Calculated properties

| compound | space group | case | theory | result |
|---|---|---|---|---|
| GeSi7C8 | P63mc, #186 | - | r2SCAN with the gap of HSE06, with independent particles | film's extinction coefficient k at 532 nm 0.00; film's refractive index n at 532 nm 2.62 |
| Mg2Mn3O8 | C2/m, #12 | - | r2SCAN meta-GGA | volume 10.0 Å³ per atom |
| TiGeWO6 | Cc, #9 | - | r2SCANh | computed least direct gap 1.85 eV; density 5.94 g/cm³ |
| boron oxyfluoride | Pbca, #61 | - | r2SCAN meta-GGA | static permittivity 3.9 |
| KBa2HfTe5 | Cmcm, #63 | - | r2SCAN+rVV10 | least plasma energy over polarisations 0.17 eV; ratio of the second-greatest to the greatest of the three principal plasma energies 0.04; share of sunlight that a flat surface absorbs 65 %; transmittance of daylight through a film 200 nm thick 8 %; plasmonic quality −ε1/ε2 at 555 nm 0.00; reflectance at 555 nm 30 % |
| Ca122 | I4/mmm, #139 | - | r2SCAN meta-GGA | shear modulus 23 GPa; Young's modulus 63 GPa |
| Au4SiO8 | P-4m2, #115 | - | r2SCANh | computed least direct gap 1.69 eV; computed band gap with spin-orbit coupling 1.73 eV; density 8.72 g/cm³; energy above competing phases 194 meV/atom |
| Rb2CdGeTe4(011) surface | Fddd, #70 | - | r2SCAN+rVV10 | surface energy 0.19 J/m² |
| Rb2Tl2PdSn2Te9 | Fmmm, #69 | - | r2SCAN+rVV10 | net moment 0.00 μB per atom |
| BiGeAsO6 | P312, #149 | - | r2SCAN meta-GGA | energy of formation -1.55 eV per atom |
| RbZn2Sb2 | P-3m1, #164 | - | r2SCAN meta-GGA | density 5.14 g/cm³; energy above competing phases 52 meV/atom; cohesive energy 2.05 eV/atom; states at Fermi level 0.40 per eV per atom |
| RuBi2Sb2I2 | Cm, #8 | - | optB86b-vdW | net moment 0.00 μB per atom |
| LiDy2NbO6 | R3, #146 | - | r2SCAN meta-GGA | energy of formation -3.33 eV per atom |
| KBaBi | P63/mmc, #194 | - | r2SCAN meta-GGA | bulk modulus 22 GPa |
| K4ZnO3 | Cc, #9 | - | r2SCAN meta-GGA | electronic permittivity 2.90; lowest optical vibration at Γ 29 cm⁻¹; highest vibration at Γ, with the longitudinal shift 559 cm⁻¹; mean frequency of the polar vibrations 57 cm⁻¹ |
| Nb6AlAs | Pm-3, #200 | - | r2SCAN meta-GGA | volume 17.1 Å³ per atom |
| Tl6Ti2O6S | C2/m, #12 | - | r2SCAN meta-GGA | bulk modulus 18 GPa |
| CrRuB4(111) surface | Pmma, #51 | spin polarization neglected | r2SCAN meta-GGA | surface energy 3.26 J/m² |
| TiAl2B6 | P6/mmm | - | r2SCAN meta-GGA | density 3.63 g/cm³; energy above competing phases 24 meV/atom; cohesive energy 5.84 eV/atom; states at Fermi level 0.13 per eV per atom |
| Be9Si3N10 | Pm | - | r2SCAN+rVV10 | net moment 0.00 μB per atom |
| AlB2-type chromium diboride | - | - | r2SCAN meta-GGA | net moment 0.00 μB per atom |
| Al2BiAs | I-42d, #122 | - | r2SCAN meta-GGA | computed band gap 1.15 eV |
| LaTcO5 | I41/amd | - | r2SCAN with independent particles and HSE06's gap | Abbe number 9.8; spread of the onset of absorption between polarisations 0.06 eV; electronic permittivity by independent particles 4.30; limiting solar efficiency of a film 500 nm thick 2.7 %; absorption coefficient at 589 nm 0.00 per μm |
| Pt2InAs | P-6m2 | - | r2SCAN+rVV10 | energy of formation -0.42 eV per atom |
| strontium aluminate | C2, #5 | - | r2SCAN meta-GGA | electronic permittivity 2.76 |
| ZnAl6Si2 | C2/m, #12 | - | r2SCAN+rVV10 | net moment 0.00 μB per atom |
| MgTaVCoIr2Sb3 | Cc | - | r2SCAN meta-GGA | energy of formation -0.50 eV per atom |
| Mg3Sn2 | R-3c, #167 | - | r2SCAN meta-GGA | shear modulus 18 GPa; Young's modulus 48 GPa |
| CsNdW2O8 | C2/c | - | r2SCAN meta-GGA | bulk modulus 95 GPa |
| Ca3Mg5Zn10(010) surface | Cc, #9 | - | r2SCAN meta-GGA | surface energy 0.95 J/m² |
| Be8BC3 | Pm-3m, #221 | - | r2SCAN meta-GGA | resistivity at 300 K 9.6 μΩ cm |
| BiV3O9 | C2/c, #15 | - | r2SCAN+rVV10 | density 3.56 g/cm³; energy above competing phases 61 meV/atom; cohesive energy 5.57 eV/atom |